Computed values

compound	system	theory	remark	result
F + Sr system (two neutral atoms in free space)	lowest electronic state found, relative to the separate atoms	scalar-relativistic ωB97M-V	not checked against measurements	interatomic potential at 1 Å 50.02 eV; interatomic potential at 1.1 Å 30.28 eV; interatomic potential at 1.2 Å 18.02 eV; interatomic potential at 1.3 Å 9.938 eV; interatomic potential at 1.4 Å 4.416 eV; interatomic potential at 1.5 Å 0.626 eV
F + Br system (two neutral atoms in free space)	lowest electronic state found, relative to the separate atoms	scalar-relativistic ωB97M-V	not checked against measurements	interatomic potential at 0.15 Å 10465.9 eV; interatomic potential at 0.2 Å 6062.0 eV; interatomic potential at 0.25 Å 3888.7 eV; interatomic potential at 0.3 Å 2562.5 eV; interatomic potential at 0.35 Å 1740.7 eV; interatomic potential at 0.4 Å 1219.2 eV
Sc + Tl system (two neutral atoms in free space)	lowest electronic state found, relative to the separate atoms	scalar-relativistic MP2	not checked against measurements; lacks spin-orbit coupling, which matters here	interatomic potential at 1.1 Å 121.7 eV; interatomic potential at 1.2 Å 82.44 eV; interatomic potential at 1.3 Å 56.42 eV; interatomic potential at 1.4 Å 38.86 eV; interatomic potential at 1.5 Å 26.91 eV; interatomic potential at 1.6 Å 18.46 eV
F + Cs system (two neutral atoms in free space)	lowest electronic state found, relative to the separate atoms	scalar-relativistic r2SCAN	not checked against measurements	interatomic potential at 1.8 Å -3.005 eV; interatomic potential at 2 Å -4.664 eV
Na + Ti system (two neutral atoms in free space)	lowest electronic state found, relative to the separate atoms	scalar-relativistic ωB97M-V	not checked against measurements	interatomic potential at 0.4 Å 1072.4 eV; interatomic potential at 0.45 Å 766.0 eV; interatomic potential at 0.5 Å 555.8 eV; interatomic potential at 0.6 Å 312.2 eV; interatomic potential at 0.7 Å 190.9 eV; interatomic potential at 0.8 Å 125.8 eV
Li + Tc system (two neutral atoms in free space)	lowest electronic state found, relative to the separate atoms	scalar-relativistic PBE0	not checked against measurements	interatomic potential at 1.4 Å 4.231 eV; interatomic potential at 1.5 Å 2.721 eV; interatomic potential at 1.6 Å 1.713 eV; interatomic potential at 1.8 Å 0.592 eV; interatomic potential at 2 Å -0.387 eV; interatomic potential at 2.2 Å -0.910 eV
Zn + Hf system (two neutral atoms in free space)	lowest electronic state found, relative to the separate atoms	scalar-relativistic MP2	not checked against measurements; lacks spin-orbit coupling, which matters here; less sure, as one determinant describes the pair poorly	interatomic potential at 1.8 Å 5.745 eV; interatomic potential at 2 Å 2.781 eV; interatomic potential at 2.2 Å 1.167 eV
V + I system (two neutral atoms in free space)	lowest electronic state found, relative to the separate atoms	scalar-relativistic MP2	not checked against measurements	interatomic potential at 0.4 Å 3719.3 eV; interatomic potential at 0.45 Å 2704.4 eV; interatomic potential at 0.5 Å 1990.9 eV; interatomic potential at 0.6 Å 1089.5 eV; interatomic potential at 0.7 Å 639.7 eV; interatomic potential at 0.8 Å 402.9 eV
C + N system (two neutral atoms in free space)	lowest electronic state found, relative to the separate atoms	scalar-relativistic CCSD(T)	not checked against measurements	interatomic potential at 0.05 Å 8782.0 eV; interatomic potential at 0.07 Å 5636.7 eV; interatomic potential at 0.1 Å 3403.0 eV; interatomic potential at 0.125 Å 2413.0 eV; interatomic potential at 0.15 Å 1780.0 eV; interatomic potential at 0.2 Å 1045.2 eV
C + Ba system (two neutral atoms in free space)	lowest electronic state found, relative to the separate atoms	scalar-relativistic MP2	not checked against measurements	interatomic potential at 1.6 Å 1.463 eV; interatomic potential at 1.8 Å -0.859 eV; interatomic potential at 2 Å -1.524 eV
N + Ga system (two neutral atoms in free space)	lowest electronic state found, relative to the separate atoms	scalar-relativistic MP2	not checked against measurements	interatomic potential at 1.5 Å 0.074 eV; interatomic potential at 1.6 Å -0.963 eV
Al + Ru system (two neutral atoms in free space)	lowest electronic state found, relative to the separate atoms	scalar-relativistic MP2	not checked against measurements	interatomic potential at 2 Å -2.180 eV
an isolated pair of neutral Li and O atoms	lowest electronic state found, relative to the separate atoms	scalar-relativistic LDA	not checked against measurements	interatomic potential at 0.05 Å 5099.7 eV; interatomic potential at 0.07 Å 3283.4 eV; interatomic potential at 0.1 Å 1994.0 eV; interatomic potential at 0.125 Å 1424.6 eV; interatomic potential at 0.15 Å 1060.0 eV; interatomic potential at 0.2 Å 628.9 eV
Ca + Mo system (two neutral atoms in free space)	lowest electronic state found, relative to the separate atoms	scalar-relativistic MP2	not checked against measurements	interatomic potential at 1.4 Å 20.57 eV; interatomic potential at 1.5 Å 12.91 eV; interatomic potential at 1.6 Å 8.162 eV; interatomic potential at 2.4 Å 0.853 eV; interatomic potential at 2.6 Å 0.176 eV; interatomic potential at 2.8 Å -0.197 eV
Zn + Sr system (two neutral atoms in free space)	lowest electronic state found, relative to the separate atoms	scalar-relativistic PBE0	not checked against measurements	interatomic potential at 0.6 Å 1031.2 eV; interatomic potential at 0.7 Å 568.2 eV; interatomic potential at 0.8 Å 327.6 eV; interatomic potential at 0.9 Å 200.0 eV; interatomic potential at 1 Å 127.8 eV; interatomic potential at 1.1 Å 84.11 eV
Rh + In system (two neutral atoms in free space)	lowest electronic state found, relative to the separate atoms	scalar-relativistic MP2	not checked against measurements	interatomic potential at 0.9 Å 375.7 eV; interatomic potential at 1 Å 242.3 eV; interatomic potential at 1.1 Å 157.4 eV; interatomic potential at 1.2 Å 102.2 eV; interatomic potential at 1.3 Å 65.82 eV; interatomic potential at 1.4 Å 41.09 eV